Rh<sub>2</sub>NbIn (space group Fm-3m) was studied in r²SCAN with spin–orbit coupling, where its orbital moment of Rh for a-axis magnetisation equals 0.016 Bohr magnetons.
LiTlCuBr4 (space group P-1) was studied in r²SCAN+U+rVV10, where its NN Cu–Br separation equals 2.37 angstrom, its NN Li–Br separation equals 2.58 angstrom and its NN Tl–Br separation equals 3.32 angstrom.
GaSe<sub>2</sub> (space group P-1) was studied in r²SCAN+rVV10, where its atomic volume equals 26 Å³ per atom.
Mg6Ga5Sn (space group Cmmm) was studied in r2SCAN, where its elastic stiffness C44 equals 17.3 GPa, its elastic stiffness C55 equals 19.6 GPa and its elastic stiffness C66 equals 24.4 GPa.
Y<sub>3</sub>PtSi<sub>3</sub> (space group Imm2) was studied in r2SCAN, where its DOS at the Fermi level equals 0.62 per eV per atom.
Within r2SCAN, Na2Ba4Mo2O11 (space group Amm2) is found to have a mean net atomic charge of Na from Bader analysis of 0.87 e, a mean net atomic charge of Ba from Bader analysis of 1.60 e, a mean net atomic charge of Mo from Bader analysis of 2.78 e and a mean net atomic charge of O from Bader analysis of -1.25 e.
BaAg<sub>2</sub>SiSeS<sub>3</sub> (space group Cm) was studied in r2SCAN, where its electron effective mass m* equals 0.25 m_0.
C<sub>4</sub>H<sub>6</sub>O<sub>2</sub>N<sub>2</sub> (space group Pc) was studied in r²SCAN+rVV10 shifted to the HSE06 gap, where its E<sub>onset</sub> (direct absorption, α = 1/μm) equals 6.81 eV, its calculated energy difference ΔE (absorption onset minus band gap) equals 0.33 eV, its E<sub>onset</sub> (direct absorption, α = 10/μm) equals 6.89 eV, its optical absorption coefficient for vertical transitions at a wavelength of 589 nm equals 0.00 per μm and its ideal solar cell efficiency η (thickness L = 0.5 μm, direct absorption) equals 0.0 %.
Within r2SCAN, Y6CO2N3 (space group C2/m) is found to have a L* (CIELAB colour) of 50, an a* (CIELAB colour) of -1, a CIELAB b* of 2 and a CIELAB chroma C* of 2.
Within r2SCAN, CaEuPb2 (space group P4/mmm) is found to have an ε<sub>1</sub> at 633 nm of -5.8 and an ε″(633 nm) of 10.
Within r²SCAN+U, CoSbF<sub>5</sub> (space group C2/c) is found to have a NN Co–F separation of 1.97 angstrom and a NN Sb–F separation of 1.97 angstrom.
Cs<sub>2</sub>TcI<sub>5</sub>Br (space group I4mm) was studied in r²SCAN+rVV10, where its atomic volume equals 40 Å³ per atom.
Within r²SCAN+rVV10, C18H30O24Zn3 (space group C2) is found to have an electron m* (∥ c) of 10 m_0.
P (space group C2/m) was studied in HSE06, where its calculated bandgap energy equals 3.4 eV. As measured, P (black phosphorus, Cmce) has a band gap of 0.3 eV (bulk).
NaCaUCl<sub>6</sub> (space group P-31c) was studied in r²SCAN+U, where its NN Ca–Cl separation equals 2.74 angstrom, its NN U–Cl separation equals 2.78 angstrom and its NN Na–Cl separation equals 2.89 angstrom.
SrP (space group P-62m) was studied in r²SCAN+rVV10, where its electron effective mass m* equals 0.34 m_0.
Zr2Te (space group Pnma) was studied in r2SCAN (remark: metallic, and in good metals electrons carry most of the heat), where its B/G equals 2.09, its P-wave velocity V<sub>P</sub> equals 4.93 km s⁻¹, its v<sub>t</sub> equals 2.67 km s⁻¹, its average sound velocity equals 2.98 km s⁻¹, its Debye temperature θ<sub>D</sub> equals 311 K and its minimal lattice thermal conductivity (k<sub>min</sub>) equals 0.71 W/(m K).
Within r2SCAN, Sr<sub>4</sub>ZnIr<sub>3</sub>O<sub>12</sub> (space group P-1) is found to have a 3d orbital population per Zn atom (occupied states) of 9.9, a DOS-weighted average of E − E<sub>F</sub> over occupied Zn 3d states of -5.49 eV, a 5d orbital population per Ir atom (occupied states) of 6.5, a DOS-weighted average of E − E<sub>F</sub> over occupied Ir 5d states of -4.28 eV, a 2p orbital population per O atom (occupied states) of 5.1 and a DOS-weighted average of E − E<sub>F</sub> over occupied O 2p states of -3.80 eV.
Nb<sub>5</sub>Ni<sub>4</sub>P<sub>4</sub> (space group I4/m) was studied in r2SCAN, where its unscreened intraband plasma energy equals 2.41 eV, its lowest of the three principal unscreened plasma energies equals 2.31 eV, its energy of the lowest plasmon mode equals 22.06 eV, its solar absorptivity of the opaque material equals 44 %, its light transmittance τ<sub>v</sub> of a 10 nm layer equals 21 % and its hyperbolic spectral bandwidth Δ(ħω) equals 0.00 eV.
Within r²SCAN+rVV10, the 121Sb Mössbauer spectrum of BaPt<sub>4</sub>Sb<sub>6</sub> (space group C2/c) is found to have an average isomer shift relative to InSb of 0.33 mm/s.
Within r2SCAN, Hf<sub>4</sub>CoNi<sub>3</sub> (space group Pmm2) is found to have a total magnetic moment per atom of 0.0 μ_B/atom.
Within r²SCAN+rVV10, Ta<sub>2</sub>PtTe<sub>6</sub> (space group C2/m) is found to have a 5d orbital population per Pt atom (occupied states) of 9.0, a DOS-weighted average of E − E<sub>F</sub> over occupied Pt 5d states of -3.21 eV, a 5d orbital population per Ta atom (occupied states) of 4.0, a DOS-weighted average of E − E<sub>F</sub> over occupied Ta 5d states of -2.72 eV, a 5s orbital population per Te atom (occupied states) of 1.8 and a DOS-weighted average of E − E<sub>F</sub> over occupied Te 5s states of -11.47 eV.
Sc<sub>3</sub>Se<sub>4</sub> (space group Cmmm) was studied in r2SCAN, where its average Bader volume of Sc equals 10.9 Å3 and its average Bader volume of Se equals 31.6 Å3.
ZrTiBi (space group Cmcm) was studied in r2SCAN, where its mean net atomic charge of Zr from Bader analysis equals 0.71 e, its mean net atomic charge of Ti from Bader analysis equals 0.64 e and its mean net atomic charge of Bi from Bader analysis equals -1.35 e.
RbV3F9 (space group P6/mmm) was studied in r²SCAN+U, where its spontaneous magnetization equals 0.43 T and its spin polarization of the density of states at the Fermi level equals 100 %.
HfSbTe (space group Immm) was studied in r²SCAN+rVV10, where its interband imaginary permittivity ε″ at 3 eV equals 15 and its interband imaginary permittivity ε″ at 5 eV equals 13.
Within r2SCAN, Ti4Rh4Pt5 (space group I4/m) is found to have a spectral position of the reflectivity minimum of 650 nm and a dip reflectivity R<sub>dip</sub> of 59 %.
Within r2SCAN, ThNbC<sub>2</sub> (space group Pnma) is found to have a density of states at the Fermi energy including spin-orbit interaction of 0.32 per eV per atom.
Within r²SCAN with spin–orbit coupling, C<sub>20</sub>H<sub>12</sub>FeN<sub>8</sub>Pt (space group P-1) is found to have a SOC-induced valence-band spin splitting of 0.00 meV, a coefficient α of the SOC-induced valence-band spin splitting of 0.00 eV Å, a conduction-band spin splitting of 0.00 meV and a linear spin-splitting coefficient of the conduction band of 0.00 eV Å.
Y<sub>4</sub>NiSn<sub>8</sub> (space group Pmm2) was studied in r2SCAN, where its NN Ni–Sn separation equals 2.45 angstrom, its d<sub>NN</sub>(Sn–Sn) equals 2.91 angstrom and its NN Y–Sn separation equals 3.15 angstrom.
Within r2SCAN, Na<sub>4</sub>LiCe<sub>3</sub>S<sub>8</sub> (space group R-3m) is found to have a spontaneous magnetization of 0.031 T and a spin polarization of the density of states at the Fermi level of 100 %.
Within r²SCAN+rVV10 shifted to the HSE06 gap, VO<sub>2</sub>F (space group Pnma) is found to have an index of refraction along a at a wavelength of 589 nm of 2.01, a n<sub>b</sub>(589 nm) of 2.18 and an index of refraction for c-polarized light (589 nm) of 2.28.